Computed values

Y7LuC3N in R3m, at 3 GPa / r2SCAN / average DOS within approximately ±0.4 eV of the Fermi level 0.663 states/eV per atom
MgB₂SiN₄ in I4̄2m / SevenNet-0 (machine-learned potential) / cell volume per atom 8.2 Å³ per atom